With ωB97X-D3(BJ), we obtain for HfHI₃ + BH₃ → HfH₂I₂ + BH₂I (gas-phase ligand exchange) a newly formed Hf–H bond distance in product 1 of 1.83 Å, a Hf–H Mayer bond order in the first product (new bond) of 0.98, a Hirshfeld charge of Hf in the first product of 0.55 e, a d(B–I) of the new bond in the second product of 2.10 Å, a Mayer bond order of the new B-I bond in the second product of 1.36 and a Hirshfeld charge of the boron atom in the second product of 0.12 e.